BaZn2GaSi [I4mm]
functional: r2SCAN meta-GGA
remark: metallic, and in good metals electrons carry most of the heat
bulk over shear modulus: 1.43
longitudinal sound speed: 4.50 km/s
transverse sound speed: 2.71 km/s
mean sound speed: 2.99 km/s
Debye temperature: 323 K
minimum lattice thermal conductivity: 0.72 W/(m K)

BaCl4HgMn [P2_1/m, no. 11]
functional: r²SCAN+U+rVV10
electrons per atom (filled shells, Ba 5p): 6.0
band centre from the valence band top (filled shells, Ba 5p): -11.86 eV
electrons per atom (filled shells, Hg 5d): 10
band centre from the valence band top (filled shells, Hg 5d): -4.54 eV
electrons per atom (filled shells, Mn 3d): 5.2
band centre from the valence band top (filled shells, Mn 3d): -3.18 eV

CuHg$_2$TeO$_6$ [#12]
functional: r²SCAN+U
electrons per atom (filled shells, Cu 3d): 9.2
band centre from the valence band top (filled shells, Cu 3d): -3.62 eV
electrons per atom (filled shells, Hg 5d): 9.9
band centre from the valence band top (filled shells, Hg 5d): -4.98 eV
electrons per atom (filled shells, Te 5s): 0.7
band centre from the valence band top (filled shells, Te 5s): -10.05 eV

AgRh$_{4}$Y [F$\bar{4}$3m]
functional: r2SCAN meta-GGA
field gradient Vzz (Y): 0.00 ×10²¹ V/m²
field gradient Vzz (Rh): 2.35 ×10²¹ V/m²
field gradient's asymmetry (Rh): 0.00
field gradient Vzz (Ag): 0.00 ×10²¹ V/m²

LiSnCl3 [R3c]
functional: r²SCAN+rVV10
calculated least direct gap with spin-orbit coupling: 4.00 eV

Cr$_{3}$MnNa$_{3}$S$_{8}$ [R$\bar{3}$m]
functional: r2SCAN meta-GGA
nearest neighbours (Mn–S): 2.38 Å
nearest neighbours (Cr–S): 2.42 Å
nearest neighbours (Na–S): 2.83 Å

Al$_{4}$CuIr$_{3}$Y$_{2}$ [P$\bar{4}$m2]
functional: r2SCAN meta-GGA
states at the Fermi level per eV per atom of its element (Y 4d): 0.70
states at the Fermi level per eV per atom of its element (Ir 5d): 0.52
states at the Fermi level per eV per atom of its element (Cu 3d): 0.17
states at the Fermi level per eV per atom of its element (Al 3p): 0.45

high-pressure hexagonal dilithium carbonate
functional: r2SCAN meta-GGA
mean Bader charge (Li): 0.91 e
mean Bader charge (C): 2.34 e
mean Bader charge (O): -1.39 e